We ran DFT (r2SCAN) on a EuBN2(11-20) slab in R-3c, #167 (top layer N, then 2 Eu) and found that its specific surface energy is 1.6 J m⁻².
We ran DFT (r2SCAN) on an InNb6Sb(211) slab in Pm-3, #200 (top layer 2 Nb, then Nb2InSb) and found that its vacuum work function is 3.9 eV.
We ran DFT (r2SCAN) on the (100) surface of spinel MgGa2O4 in Fd-3m (ending in half a plane of Mg over 2 O, from the bulk band edges) and found that its electron affinity χ is 2.8 eV.
When F at the Te position (F(Te)) in InMg2AgTe4 in I-42m, #121 is calculated with r2SCAN+rVV10 with HSE06 band edges, the (+/0) thermodynamic transition level above the valence band edge is 1.09 eV, the donor ionization energy (+/0) is 0.96 eV, the acceptor ionization energy (0/-) is 1.16 eV and the (0/-) thermodynamic transition level below the conduction band edge is 0.89 eV.
When the Si–H complex (Si(In)–H(i)) in bixbyite indium oxide is calculated with hybrid DFT (HSE06) (remark: shallow levels aren't counted), the only stable defect charge is 2 e.
We ran DFT (r2SCAN) on dilute O at the N position (O(N)) in Fe2Zr4N in Fd-3m, #227 and found that its solution energy at the solubility limit is -0.05 eV and its ΔV on adding the solute is -0.1 Å³ per solute atom.
When the (001) surface of Sc5BSe4 in I4/m (ending in Sc5BSe4 over Sc5BSe4) is calculated with DFT (r2SCAN), the vacuum work function is 3.1 eV.
When the (01-111) surface of Sr2N (strontium subnitride) in R-3m, #166 (top layer Sr, then Sr, N and Sr) is calculated with r2SCAN+rVV10, the tensile surface stress τ averaged over in-plane directions is 0.6 N/m.
When the (010) surface of bonshtedtite (sodium iron carbonophosphate) (top layer half a plane of Na, then O, from the bulk band edges) is calculated with r2SCAN+U, the electron affinity χ is 0.3 eV.
We ran r2SCAN+rVV10 with HSE06 band edges on Hf on Ac's site in Cs2Ac2ZrSe6 in C2/m (remark: further charges may be stable) and found that its E_ZPL (hole capture, initial charge 0) is 2.32 eV, its Franck-Condon shift dFC for capture of a hole by a center of charge 0 is 0.29 eV, its average phonon energy ⟨ħω⟩ for hole trapping at a defect of charge 0 is 20 meV, its lower-bound estimate of the Huang–Rhys parameter S for hole trapping in charge state 0 is 14.2, its ΔEb (classical, nonradiative hole capture, q = 0) is 3.54 eV and its emission maximum assuming radiative hole capture by a center of charge 0 is 2.03 eV.
When a GaInN2(101) slab in I-42d, #122 (top layer half a plane of N, then In, from the bulk band edges) is calculated with DFT (r2SCAN), the E_vac − E_VBM is 4.7 eV.
We ran r2SCAN with HSE06 band edges on a H interstitial (H(i)) in Cu6BaGe2S8 in Pbcm, #57 (in the growth that favours it most) and found that its formation energy at the VBM for charge state +1 is 0.78 eV, its formation energy at the VBM for charge state 0 is 2.49 eV and its formation energy at the VBM for charge state -1 is 3.20 eV.
When a H interstitial (H(i)) in Bi2Ca6AsP in P2_1/c, #14 (in the growth that favours it most) is calculated with r2SCAN+rVV10 with HSE06 band edges, the formation energy at the VBM for charge state +1 is 0.58 eV and the formation energy at the VBM for charge state -1 is 1.48 eV.
We ran r2SCAN+rVV10 on a C2H5CdN3O5S(110) slab in P-1, #2 (top layer H, then H, H, H, O, O, CN and H) and found that its specific surface energy is 0.4 J m⁻².
We ran hybrid DFT (HSE06) on the (201) surface of SrCr2O4 in Pmmn (ending in Sr (out of SrO8) over 8 O (out of SrO8) and Sr2Cr8, from the bulk band edges) and found that its E_vac − E_VBM is 5.7 eV.
When In3TeBr7 in Cm is calculated with r2SCAN+rVV10, the ΔE_hull is 25 meV per atom, the atomisation energy per atom is 2.79 eV/atom, the density is 4.97 g/cm^3 and the ΔEf with SOC is -0.892 eV/atom.